Simulation summary

tetragonal ordered Mg$_{0.5}$Zn$_{0.5}$Se (P-4m2, no. 115), interstitial arsenic (As$_{i}$), ordered phase of the alloy by r2SCAN+rVV10 (remark: the spin is unsure; a lower state may be missing; the guest may have taken a host atom's site) => unpaired electron count at charge +3 0.0, unpaired electron count at charge +2 1, μ_As in the PAW sphere at defect charge state q = +2 0.35 μB